DFT results

Task: estimate the rev-vdW-DF2 result for monoclinic Zn4Pt4AgCuLa2 (P2/m) (remark: doubtful: it includes the strain energy of another functional's geometry).
Answer: energy of mixing from LaAgPt2Zn2 and LaCuPt2Zn2 in the Cccm structure -0.410 meV/atom